We ran r²SCAN+rVV10 + harmonic transition-state theory on rescaled rev-vdW-DF2 geometries and vibrations on outward diffusion of O at the Ru(10-10) surface (the most weakly bound atom of an adsorbed layer of 14.4 O atoms/nm² (10 per cell), with the others left on the surface, from its most stable site 2.15 to 4.3 Å deep to that up to 2.15 Å deep) (remark: not checked against measurements) and found that its common logarithm of the first-order rate constant (s⁻¹) at 200 °C is -1.8, its common logarithm of the first-order rate constant (s⁻¹) at 300 °C is 0.8 and its common logarithm of the first-order rate constant (s⁻¹) at 400 °C is 2.7. When outward hopping of atomic S at the Nb(110) facet (1.6 × 10¹⁴ S atoms/cm², migration from the most favorable site 2.15–4.3 Å deep to the most favorable one no deeper than 2.15 Å) is calculated with RPBE + harmonic transition-state theory on rescaled rev-vdW-DF2 geometries and vibrations (remark: not checked against measurements), the common logarithm of the first-order rate constant (s⁻¹) at 200 °C is -3.8, the common logarithm of the first-order rate constant (s⁻¹) at 300 °C is -0.9 and the common logarithm of the first-order rate constant (s⁻¹) at 400 °C is 1.2. We ran r²SCAN+rVV10 + harmonic transition-state theory on rescaled rev-vdW-DF2 geometries and vibrations on outdiffusion of fluorine at the PtSi(011) surface with Si termination (b shortest, c longest (b < a < c), F layer of 5.1 nm⁻², 4 per cell, least tightly bound atom from its most stable site at depth ≤ 2.37 Å to its most stable site on the surface, with the others still on the surface) (remark: not checked against measurements; the saddle leads to a state with a displaced host atom) and found that its common logarithm of the first-order rate constant (s⁻¹) at 200 °C is -6.2, its common logarithm of the first-order rate constant (s⁻¹) at 300 °C is -2.9 and its common logarithm of the first-order rate constant (s⁻¹) at 400 °C is -0.6. When outward diffusion of N at the Si/Ti-terminated C54-TiSi2(131) surface (axes a < b < c, 1.4 N atoms/nm², from its most stable site up to 2.15 Å deep to that on the surface) is calculated with BEEF-vdW + harmonic transition-state theory on rescaled rev-vdW-DF2 geometries and vibrations (remark: not checked against measurements; almost no barrier, so only a formal rate), the common logarithm of the first-order rate constant (s⁻¹) at 200 °C is 13.0, the common logarithm of the first-order rate constant (s⁻¹) at 300 °C is 13.1 and the common logarithm of the first-order rate constant (s⁻¹) at 400 °C is 13.1. We ran rev-vdW-DF2 + harmonic transition-state theory on outward hopping of atomic H at the Cu(100) facet (most weakly bound H of a 10.2 atoms/nm² adlayer (6 per cell), others left on the surface, from its most stable site ≤2.15 Å deep to the most stable surface site, no tunneling) (remark: not checked against measurements; a host atom moved far off its site; metastable, as a structure with another adatom moved lies lower; rough, as the saddle is mainly a motion of other atoms; the saddle leads to a state with another adatom moved; almost no barrier, so only a formal rate) and found that its common logarithm of the first-order rate constant (s⁻¹) at 200 °C is 13.0, its common logarithm of the first-order rate constant (s⁻¹) at 300 °C is 13.1 and its common logarithm of the first-order rate constant (s⁻¹) at 400 °C is 13.1. When inward diffusion of N at the Al-terminated NiAl(100) surface (1.5 N atoms/nm², from its most stable site up to 2.15 Å deep to that 2.15 to 4.3 Å deep) is calculated with r²SCAN+rVV10 + harmonic transition-state theory on rescaled rev-vdW-DF2 geometries and vibrations (remark: not checked against measurements; run without spin, though it may be magnetic), the common logarithm of the first-order rate constant (s⁻¹) at 200 °C is 1.9, the common logarithm of the first-order rate constant (s⁻¹) at 300 °C is 3.9 and the common logarithm of the first-order rate constant (s⁻¹) at 400 °C is 5.2. When O diffusion into the Si-terminated IrSi(011) surface (with b < a < c, the weakest-bound member of an adsorbed layer of O at 5.1 atoms/nm² (4 per cell), the others staying on the surface, from the most stable surface site into the most stable site in the first 2.15 Å beneath the surface) is calculated with r²SCAN+rVV10 + harmonic transition-state theory on rescaled rev-vdW-DF2 geometries and vibrations (remark: not checked against measurements; the layer reconstructs the surface, and other reconstructions may be lower; metastable, as a structure with a displaced host atom lies lower; a whole plane shifted sideways, so it may depend on the slab's size; rough, as the saddle is mainly a motion of other atoms; the saddle leads to a state with another adatom moved), the common logarithm of the first-order rate constant (s⁻¹) at 200 °C is -1.5, the common logarithm of the first-order rate constant (s⁻¹) at 300 °C is 1.0 and the common logarithm of the first-order rate constant (s⁻¹) at 400 °C is 2.8. We ran BEEF-vdW + harmonic transition-state theory on rescaled rev-vdW-DF2 geometries and vibrations on H diffusion toward the bulk at the Mo/Si-terminated (110) face of MoSi2 in its tetragonal form (most weakly bound H of a 9.3 atoms/nm² adlayer (5 per cell), others left on the surface, from its most stable surface site to the most stable site up to 2.15 Å deep, no tunneling) (remark: not checked against measurements; metastable, as a structure with two adatoms bonded lies lower) and found that its common logarithm of the first-order rate constant (s⁻¹) at 200 °C is -1.3, its common logarithm of the first-order rate constant (s⁻¹) at 300 °C is 1.2 and its common logarithm of the first-order rate constant (s⁻¹) at 400 °C is 3.0. When outward diffusion of N at the Al/Ru-terminated RuAl(110) surface (1.3 N atoms/nm², from its most stable site up to 2.15 Å deep to that on the surface) is calculated with RPBE + harmonic transition-state theory on rescaled rev-vdW-DF2 geometries and vibrations (remark: not checked against measurements), the common logarithm of the first-order rate constant (s⁻¹) at 200 °C is 11.5, the common logarithm of the first-order rate constant (s⁻¹) at 300 °C is 11.8 and the common logarithm of the first-order rate constant (s⁻¹) at 400 °C is 12.0. When N migration at W(100) (toward the bulk) (1.2 × 10¹⁴ N atoms/cm², migration from the most favorable site no deeper than 2.15 Å to the most favorable one 2.15–4.3 Å deep) is calculated with r²SCAN+rVV10 + harmonic transition-state theory on rescaled rev-vdW-DF2 geometries and vibrations (remark: the same calculation in rev-vdW-DF2 missed its lab check), the common logarithm of the first-order rate constant (s⁻¹) at 200 °C is -3.0, the common logarithm of the first-order rate constant (s⁻¹) at 300 °C is -0.3 and the common logarithm of the first-order rate constant (s⁻¹) at 400 °C is 1.7. We ran RPBE + harmonic transition-state theory on rescaled rev-vdW-DF2 geometries and vibrations on inward diffusion of B at the Si-terminated ZrSi2(021) surface (axes c < a < b, 1.6 B atoms/nm², from its most stable site up to 2.58 Å deep to that 2.58 to 5.16 Å deep) (remark: not checked against measurements; metastable, as a structure with a displaced host atom lies lower; the saddle leads to a state with a displaced host atom) and found that its common logarithm of the first-order rate constant (s⁻¹) at 200 °C is -0.6, its common logarithm of the first-order rate constant (s⁻¹) at 300 °C is 1.7 and its common logarithm of the first-order rate constant (s⁻¹) at 400 °C is 3.3. When outdiffusion of atomic nitrogen at the cobalt/silicon-terminated CoSi(100) surface (1.3 × 10¹⁴ N atoms/cm², migration from the most favorable site 2.15–4.3 Å deep to the most favorable one no deeper than 2.15 Å) is calculated with r²SCAN+rVV10 + harmonic transition-state theory on rescaled rev-vdW-DF2 geometries and vibrations (remark: not checked against measurements; the slab may have a lower magnetic state; a lower route may have been missed), the common logarithm of the first-order rate constant (s⁻¹) at 200 °C is 1.3, the common logarithm of the first-order rate constant (s⁻¹) at 300 °C is 3.4 and the common logarithm of the first-order rate constant (s⁻¹) at 400 °C is 4.9. We ran RPBE + harmonic transition-state theory on rescaled rev-vdW-DF2 geometries and vibrations on F migration at Ir(111) (toward the bulk) (the most weakly bound atom of an adsorbed layer of 10.3 F atoms/nm² (6 per cell), with the others left on the surface, from its most stable site on the surface to that 2.15 to 4.3 Å deep) (remark: not checked against measurements; rough, as the saddle is mainly a motion of other atoms; the saddle leads to a state with a displaced host atom) and found that its common logarithm of the first-order rate constant (s⁻¹) at 200 °C is -53.0, its common logarithm of the first-order rate constant (s⁻¹) at 300 °C is -41.6 and its common logarithm of the first-order rate constant (s⁻¹) at 400 °C is -33.5. When inward diffusion of N at the stepped Rh(211) surface (the most weakly bound atom of an adsorbed layer of 9.9 N atoms/nm² (7 per cell), with the others left on the surface, from its most stable site up to 2.15 Å deep to that 2.15 to 4.3 Å deep) is calculated with RPBE + harmonic transition-state theory on rescaled rev-vdW-DF2 geometries and vibrations (remark: not checked against measurements; a whole plane shifted sideways, so it may depend on the slab's size), the common logarithm of the first-order rate constant (s⁻¹) at 200 °C is 1.3, the common logarithm of the first-order rate constant (s⁻¹) at 300 °C is 3.3 and the common logarithm of the first-order rate constant (s⁻¹) at 400 °C is 4.8.